Computed values

Calculations on orthorhombic U2PuO6 in Immm with r²SCAN+U yield a magnetic moment of 0.00 μB per atom. Calculations on monoclinic C13H12F3NO2 in P2_1 with r²SCAN+rVV10 yield a nearest neighbours (C–H) of 1.08 Å, a nearest neighbours (C–O) of 1.21 Å, a nearest neighbours (C–N) of 1.28 Å, a nearest neighbours (C–F) of 1.35 Å and a nearest neighbours (C–C) of 1.39 Å. With r²SCAN shifted to the HSE06 gap, we obtain for rhombohedral Na4PrPu3S8 in R-3m a refractive index at long wavelengths of 2.27, an electronic permittivity of 5.14, a refractive index at 589 nm of 2.46, a birefringence at long wavelengths of 0.251, a birefringence at 589 nm of 0.396 and an onset of direct absorption at 1 per μm of 2.33 eV. Calculations on rhombohedral Na2SiTeO6 in R3 with DFT (r2SCAN) yield a volume of 11.4 Å³ per atom. Calculations on orthorhombic Ca2Ni2In in Immm with DFT (r2SCAN) yield a calculated band gap of 0.00 eV. Calculations on trigonal HfTa3Cr8 in P3m1 with DFT (r2SCAN) yield a unscreened plasma energy of free electrons of 3.00 eV, a lowest plasmon of 21.40 eV, a sunlight absorbed by an opaque piece of 38 %, a daylight through a 10 nm film of 10 %, a width of hyperbolic range of 0.00 eV and a mean interband ε2 from 800 to 2500 nm of 44. With r²SCAN+rVV10, we obtain for rhombohedral Mn3Cr3Te8 in R-3m a resistivity times mean free path along worst axis of 138 ×10⁻¹⁶ Ω m² and a spin polarisation of current of 100 %. With DFT (r2SCAN), we obtain for ScHfPt4In2 in P-6m2 an electrons per atom (filled shells, Sc 3d) of 1.7, a band centre from the Fermi level (filled shells, Sc 3d) of -2.35 eV, an electrons per atom (filled shells, Hf 5d) of 2.8, a band centre from the Fermi level (filled shells, Hf 5d) of -2.94 eV, an electrons per atom (filled shells, Pt 5d) of 9.0 and a band centre from the Fermi level (filled shells, Pt 5d) of -3.53 eV. With DFT (r2SCAN), we obtain for tetragonal NbMoRh6 in P4/mmm a states at the Fermi level per eV per atom of its element (Nb 4d) of 0.31, a states at the Fermi level per eV per atom of its element (Mo 4d) of 0.54 and a states at the Fermi level per eV per atom of its element (Rh 4d) of 0.60. Calculations on monoclinic Ca2Pd2Ga3 in C2/m with DFT (r2SCAN) yield an elastic constant (C11) of 87.4 GPa, an elastic constant (C12) of 51.2 GPa, an elastic constant (C13) of 33.7 GPa, an elastic constant (C22) of 142 GPa, an elastic constant (C23) of 71.5 GPa and an elastic constant (C33) of 131 GPa. With DFT (r2SCAN), we obtain for orthorhombic Hf2Rh5Sb in Pbam a states at the Fermi level of 0.064 per eV per atom. With DFT (r2SCAN), we obtain for LaNi6Cu6 in Immm a colour CIELAB (L*) of 80, a colour CIELAB (a*) of 0.00, a colour CIELAB (b*) of 3 and a colour CIELAB (C*) of 3. Calculations on Ti6RhAl2 in P-62m with DFT (r2SCAN) yield a states at the Fermi level of 0.90 per eV per atom. Calculations on orthorhombic Na2PuCl5 in Cmcm with r²SCAN+rVV10 yield a magnetic moment of 0.62 μB per atom. With r²SCAN+U, we obtain for monoclinic CsMn3O6 in C2/m a field gradient Vzz (Cs) of -16.4 ×10²¹ V/m², a field gradient's asymmetry (Cs) of 0.19, a quadrupole coupling size (Cs) of 1.36 MHz and a highest NQR line (Cs) of 0.290 MHz. With r²SCAN shifted to the HSE06 gap, we obtain for monoclinic K2Zn3F8 in C2/m an onset of direct absorption at 1 per μm of 7.59 eV, a calculated onset above band gap of 0.90 eV, an onset of direct absorption at 10 per μm of 8.54 eV, a direct absorption at 589 nm of 0.00 per μm and an efficiency of an ideal solar cell 0.5 μm thick by direct absorption of 0.0 %. With r²SCAN+rVV10, we obtain for LiLaIn2Br6 in P21/c a mean Bader basin volume (Li) of 4.0 Å³, a mean Bader basin volume (La) of 21.4 Å³, a mean Bader basin volume (In) of 30.5 Å³ and a mean Bader basin volume (Br) of 38.5 Å³. Calculations on orthorhombic CsYZnO3 in Cmcm with DFT (r2SCAN) yield a mean Bader charge (Cs) of 0.84 e, a mean Bader charge (Y) of 2.20 e, a mean Bader charge (Zn) of 1.15 e and a mean Bader charge (O) of -1.40 e. With hybrid DFT (HSE06), we obtain for FrNaCdSe2 in I-4m2 a calculated band gap of 2.09 eV. Calculations on monoclinic Sr2BiRuO6 in P2_1/c with r²SCAN shifted to the HSE06 gap yield a refractive index at long wavelengths of 2.74, an electronic permittivity of 7.53, a refractive index at 589 nm of 2.58, a birefringence at long wavelengths of 0.028, a birefringence at 589 nm of 0.210 and an onset of direct absorption at 1 per μm of 1.42 eV. With DFT (r2SCAN), we obtain for monoclinic Y2Ni2Cu in C2/c a plasma frequency of 2.81 eV, a rms Fermi velocity of 2.79 ×10⁵ m/s, a resistivity times mean free path of 19.0 ×10⁻¹⁶ Ω m², a lowest plasma frequency of 2.25 eV, a highest plasma frequency of 3.58 eV and a resistivity times mean free path along best axis of 12.4 ×10⁻¹⁶ Ω m². With DFT (r2SCAN), we obtain for tetragonal La2Cu3Ga5 in P-4m2 a nearest neighbours (Cu–Ga) of 2.45 Å, a nearest neighbours (Ga–Ga) of 2.54 Å and a nearest neighbours (La–Ga) of 3.28 Å. With DFT (r2SCAN), we obtain for monoclinic Ca2AgZn3 in Cm an interband ε2 (3 eV) of 6.7 and an interband ε2 (5 eV) of 3.5. Calculations on triclinic TiPd4Au5 in P-1 with DFT (r2SCAN) yield a mean Bader basin volume (Ti) of 9.8 Å³, a mean Bader basin volume (Pd) of 15.8 Å³ and a mean Bader basin volume (Au) of 17.7 Å³.